Simulation summary

Calculations on CsK2CoO2 in I4/mmm, tetragonal with r2SCAN meta-GGA yield a field gradient Vzz (Cs) of -6.17 ×10²¹ V/m², a field gradient's asymmetry (Cs) of 0.00, a quadrupole coupling size (Cs) of 0.512 MHz, a highest NQR line (Cs) of 0.110 MHz, a field gradient Vzz (K) of 4.21 ×10²¹ V/m² and a field gradient's asymmetry (K) of 0.00.